DFT results

With ωB97M-V//ωB97X-D3(BJ), we obtain for the gas-phase dissociation GeHMe2⁺ → GeMe2⁺ + H (remark: not checked against measurements) a fragmentation energy at 0 K of 3.38 eV.

With one-shot HSE06 on r2SCAN+rVV10 orbitals and geometries, we obtain for an isolated slab of 6 cation layers cleaved from bulk rutile SnO₂ (P42/mnm) along the (100) plane (2×1 cell, with 2 HF taken up on each face per 30 Å² cell) (remark: not checked against measurements; sensitive to the arrangement of H; the k-mesh can miss a band edge) a mean ionization potential (IP) of the top and bottom surfaces of 9.41 eV.

With CCSD(T)//ωB97X-D3(BJ), we obtain for fragmentation of a free AuH molecule into Au⁺ + H⁻ by inelastic electron scattering (remark: not checked against measurements) a 0 K thermochemical limit for the reaction of 11.54 eV.

Calculations on the reaction Si-H + HBr → Si-Br + H2 of one molecule with one Si-H bond in hydrogenated amorphous silicon carbonitride (a-SiCN:H, 39 at.% H, Si₃₆N₂₂C₂₈H₅₄ cell) (at one 1.5 Å bond picked for a low transition state, with the attacked Si bonded to 1 H, 2 N and 1 C, and the leaving H to 1 Si) with rev-vdW-DF2 on r2SCAN+rVV10 geometries (remark: barely checked against measurements; the glass is a bond-switching model; probably about 0.2 eV too low, to judge by coupled cluster on molecules) yield an energy of the activated complex relative to the free gas and the bare glass of 0.43 eV and an energy barrier relative to the most stable pre-reaction complex at the bond of 0.97 eV.

With rev-vdW-DF2, we obtain for CC(O)CHC(C)O* → CC(O)CHCO* + C* on Rh(211) (remark: this method missed its lab check; a much lower path may exist) an activation energy (E_a) relative to the adsorbed reactant state of 1.52 eV.

With optB88-vdW//r2SCAN+rVV10, we obtain for bis(ethylcyclopentadienyl)ruthenium adsorbed on a full inhibitor layer of methanesulfonic acid (bound by MeSO3H → CH3SO3* + ½ H2; 5.4 per nm²), less one molecule per cell, on bare Cu(111) slab (1.48 nm² cell) (remark: not checked against measurements; the reference layer relaxed to a lower form) a molecular E_ads, negative for exothermic adsorption of -1.01 eV.

With DFT-PBEsol, we obtain for randomly placed C atoms on N sites in Ta2N (P-3m1) (6.1 per 100 lattice sites, or 18% of the N sites) a g(E_F), electronic density of states per atom at the Fermi level of 0.37 states/(eV atom).

Calculations on Bi substituting for Al at the Σ7 (321)[-111] symmetric tilt grain boundary in fcc Al (one Bi atom per 0.30 nm² of boundary, pulled along its normal at 0 K with the lateral lattice held, 52-site bicrystal 4.9 Å across at its narrowest with boundaries 14 Å apart, strain counted from the clean bicrystal's length, tension positive) with DFT-PBEsol yield a stress along the loading direction at 0% strain of -2.1 GPa, a stress along the loading direction at 3% strain of 0.8 GPa, a stress along the loading direction at 6% strain of 2.8 GPa, a stress along the loading direction at 9% strain of 4.5 GPa and a stress along the loading direction at 12% strain of 6.0 GPa.